Calculated properties

[r²SCAN] Nb7TaLi8O24 (R3), neutral V_Ta, in the tantalum-rich limit: unrelaxed formation energy = 20.39 eV, change of net moment = 1 μB
[r²SCAN] Pd2MgCa2 (Immm), neutral V_Pd, in the palladium-rich limit: unrelaxed formation energy = 2.00 eV, change of net moment = 0.0 μB